Simulation summary

When the (001) surface of η-Sn4Au (space group Ccce, orthorhombic) (t_film = 6.5 Å) is calculated with DFT-PBEsol, the work function φ is 4.06 eV.
We ran DFT-PBEsol on the (10-10) surface of Sc3Ga4Ge2 (space group P-62m) (11.9 Å film) and found that its work function φ is 3.58 eV.
When a film, in (100) orientation, of iridium(IV) oxide (≈9-Å-thick layer) is calculated with optB86b-vdW, the work function φ is 6.48 eV.
We ran DFT-PBEsol on the (110) surface of Ti-W-Ru compound Ti4WRu3 (space group P4/mmm, tetragonal) (t_film = 6.5 Å) and found that its work function φ is 4.68 eV.
We ran DFT-PBEsol on the (001) surface of strontium rhodium arsenide (SrRhAs) (space group P213, cubic) (t_film = 13.0 Å) and found that its work function φ is 3.45 eV.
When a film, in (010) orientation, of ScAsTe (ca. 8 Å thick, in the ordered crystal's own setting, outermost As sites occupied by Sb) is calculated with DFT-PBEsol, the work function φ is 4.39 eV.
When a film, in (010) orientation, of lanthanum ruthenium boride (LaRu2B2) (≈9-Å-thick layer) is calculated with DFT-HSE06, the work function φ is 3.93 eV.
When the (110) surface of Sc4Zr5 (space group I4/mmm) (6.7 Å film) is calculated with DFT-PBEsol, the work function φ is 3.41 eV.
We ran optPBE-vdW on the (001) surface of scandium ruthenium germanide (Sc6Ru5Ge) (space group Immm, orthorhombic) (t_film = 20.2 Å) and found that its work function φ is 4.19 eV.
When a (010) film of WPt3Ni (about 14 Å thick (on the ordered crystal's own axes)) is calculated with TASK, the work function φ is 4.93 eV.
When the (10-10) surface of Hf-Ir-Au-Al compound Hf3IrAu2Al3 (space group P-62m, hexagonal) (t_film = 11.6 Å) is calculated with HISS, the work function φ is 3.70 eV.
We ran DFT-r2SCAN on a film, in (110) orientation, of PtRu3GeSi3 (~11 Å thick, outermost Si replaced by V) (remark: doubtful) and found that its work function φ is 4.79 eV.
We ran BLYP on the (010) surface of Ru-Ga-Al compound Ru3Ga2Al (space group Cmmm, orthorhombic) (t_film = 12.7 Å) and found that its work function φ is 4.15 eV.
We ran DFT-r2SCAN on the (11-20) surface of lanthanum gallium germanide (LaGa2Ge2) (space group P-3m1, trigonal) (t_film = 4.4 Å) and found that its work function φ is 3.86 eV.
We ran vdW-DF-cx on a film, in (110) orientation, of Zr-Ag compound ZrAg4 (film thickness ~14 Å, {210}-oriented with respect to the parent cubic axes, Cu in place of the outermost Ag) and found that its work function φ is 4.62 eV.
We ran DFT-HSE06 on the (010) surface of Al2GaCuIr2Ti3 (space group Amm2, orthorhombic) (t_film = 12.4 Å) and found that its work function φ is 4.46 eV.
When the (100) surface of zirconium tungsten nitride (Zr3W3N4) (space group C2, monoclinic) (t_film = 15.7 Å) is calculated with DFT-r2SCAN, the work function φ is 3.30 eV.
When a film, in (010) orientation, of Rh-Cu-Zn compound Rh3CuZn2 (film thickness ~13 Å, {110}-oriented with respect to the parent cubic axes, Au in place of the outermost Cu) is calculated with DFT-PBEsol, the work function φ is 5.22 eV.
When the (100) surface of Rh-Co-Sn compound Rh2CoSn (space group I4/mmm, tetragonal) (t_film = 4.0 Å) is calculated with MS1, the work function φ is 4.63 eV.
We ran r2SCAN+rVV10 on the (001) surface of gold bismuth arsenide (AuBiAs) (space group P213, cubic) (t_film = 13.1 Å) and found that its work function φ is 4.43 eV.
When the (001) surface of zinc zirconium germanide (Zn2ZrGe2) (space group Cmcm, orthorhombic) (t_film = 7.6 Å) is calculated with DFT-PBEsol, the work function φ is 4.55 eV.
When the (110) surface of Ag-Al compound Ag4Al3 (space group C2/m, monoclinic) (t_film = 8.3 Å) is calculated with DFT-HSE06, the work function φ is 4.22 eV.
We ran r2SCAN+SOC on the (110) surface of Mg-Zr-Pd-Zn compound MgZrPdZn (space group F-43m, cubic) (t_film = 18.3 Å) and found that its work function φ is 3.90 eV.
When the (100) surface of Ru-Rh-Al compound Ru3RhAl4 (space group I4/mmm, tetragonal) (t_film = 6.3 Å) is calculated with DFT-r2SCAN, the work function φ is 4.77 eV.
We ran DFT-HSE06 on the (100) surface of Mg-Rh-Zn compound Mg3Rh2Zn4 (space group C2/m, monoclinic) (t_film = 4.2 Å) and found that its work function φ is 3.96 eV.
When the (11-20) surface of Ca-Sc-Pt-Ga compound CaScPt2Ga2 (space group P-3m1, trigonal) (t_film = 4.4 Å) is calculated with DFT-PBEsol, the work function φ is 3.96 eV.
We ran DFT-HSE06 on the (110) surface of Hf-Nb-Mo compound HfNb2Mo (space group P4/mmm, tetragonal) (t_film = 4.6 Å) and found that its work function φ is 4.36 eV.
We ran DFT-r2SCAN on the (110) surface of Hf-Ru-Pd compound Hf3RuPd2 (space group P4/mmm, tetragonal) (t_film = 4.5 Å) and found that its work function φ is 3.81 eV.
We ran HISS on the (101) surface of Nb-Al-Sn compound Nb5AlSn2 (space group I4/mcm, tetragonal) (t_film = 11.6 Å) and found that its work function φ is 4.11 eV.
We ran WC on the (11-20) surface of Ru-Ni-Cu compound RuNi2Cu2 (space group R-3m, rhombohedral) (t_film = 6.4 Å) and found that its work function φ is 4.43 eV.
We ran DFT-HSE06 on the (10-10) surface of Sc-Zr compound ScZr8 (space group P6/mmm, hexagonal) (t_film = 14.9 Å) and found that its work function φ is 4.29 eV.
We ran DFT-r2SCAN on the (100) surface of lanthanum cobalt telluride (La4CoTe2) (space group I4/mmm, tetragonal) (t_film = 12.1 Å) and found that its work function φ is 2.55 eV.